DFT results

AuGaMgSc (space group F-43m, cubic) was studied in DFT-r2SCAN, where its mean atomic volume equals 18 A^3/atom.
Ba2CdP2 (space group Cmc2_1, orthorhombic) was studied in r²SCAN+rVV10, where its mean atomic volume equals 30 A^3/atom.